DFT results

[DD-PBE0 on HSE06 geometries] wurtzite ZnO in P63mc, N on O's site next to N on O's site, charge -1, spin 1/2, about Cs symmetry, nucleus: Zn with 2 N at 1.95 to 1.96 Å and 2 O at 2.01 Å, 1.95 Å from the atom with the most spin: zinc-67 nuclear quadrupole coupling constant (NQCC) = 4.15 MHz, integrated spin magnetization in the atom's Voronoi volume = 0.056 electrons
[DD-PBE0 on HSE06 geometries] InGaZnO4 in P2/m, substitutional Mn on the Ga site (MnGa), Ga and Zn ordered in rows, charge 0, spin 2, about Cs symmetry, nucleus: Zn with 4 O at 1.97 to 2.03 Å, 3.13 Å from the atom with the most spin, mean of 2 alike: zinc-67 nuclear quadrupole coupling constant (NQCC) = 8.73 MHz, integrated spin magnetization in the atom's Voronoi volume = 0.003 electrons
[DD-PBE0 on HSE06 geometries] diamond cubic Si, interstitial O neighboring a substitutional Zn impurity (O_i–Zn_Si), charge -1, spin 1/2, about Cs symmetry, nucleus: Zn with 4 Si at 2.34 to 2.48 Å, part of the defect, 2.48 Å from the atom with the most spin: zinc-67 nuclear quadrupole coupling constant (NQCC) = 41.0 MHz, integrated spin magnetization in the atom's Voronoi volume = 0.134 electrons